crystal  symmetry  functional  remark  E_form [eV per atom]
InGaAl6P4As4  Imm2, No. 44  HSE06 hybrid DFT  -  -0.60
strontium pyroantimonate  Cmc21, No. 36  SevenNet-l3i5 (machine-learned potential)  -  -2.02
CuInSnTe2Se2  P1, No. 1  r2SCAN meta-GGA  -  -0.39
Cu2PSe4  I-42m, No. 121  MS-B86bl  doubtful: it includes the strain energy of another functional's geometry  -0.05
Cd6S2Se3Te  P31m, No. 157  TM  doubtful: it includes the strain energy of another functional's geometry  -0.51
Hf2TiNbN4  I-4m2  r²SCAN+SOC  doubtful: it includes the strain energy of another functional's geometry  -1.70
BaPtSi3  I4mm  PET-OMAD-S (machine-learned potential)  -  -0.69
Ti4SiGeW2C8  Cm, No. 8  r2SCAN meta-GGA  -  -0.05
Ti4CoSn  P4/mcc, No. 124  r2SCAN meta-GGA  -  -0.16
IrRh2Pt12  I4/m, No. 87  vdW-DF2  -  0.01
Ru4IrNiAl4  P4mm  DFT-LDA  doubtful: it includes the strain energy of another functional's geometry  -0.47
Hf3ZrBi2As2  P3m1, No. 156  r2SCAN meta-GGA  -  -0.79
La4IrRh3Au2  Cm, No. 8  r2SCAN meta-GGA  -  -0.79
LaPd4AlIn  I-4m2, No. 119  rSCAN  doubtful: it includes the strain energy of another functional's geometry  -0.80
Mo4S5Se2Te  Pm, No. 6  PET-MAD-S 1.6+D3(BJ) (machine-learned potential)  -  -0.88
Rb2CuAgZn2S4  C2/m, No. 12  AM05  doubtful: it includes the strain energy of another functional's geometry  -0.69
Ti5TaN6  C2/m, No. 12  DFT (PBEsol)  -  -1.80
Zr6NbRh5  Immm, No. 71  r²SCAN+SOC  doubtful: it includes the strain energy of another functional's geometry  -0.70
MgHfAs2  R3m, No. 160  BEEF-vdW  doubtful: it includes the strain energy of another functional's geometry  -0.66
Ba2AgSi  R3m, No. 160  BEEF-vdW  doubtful: it includes the strain energy of another functional's geometry  -0.28
Ru7Ir3  P-6m2  HSE06 hybrid DFT  -  0.01
Ni7Zn3  C2/m, No. 12  optB88-vdW  doubtful: it includes the strain energy of another functional's geometry  -0.16
FeCo3Ni8  P-31m, No. 162  DFT-LDA  doubtful: it includes the strain energy of another functional's geometry  -0.01
FeBi2F8  C2/m  r²SCAN+rVV10  doubtful: it includes the strain energy of another functional's geometry  -2.55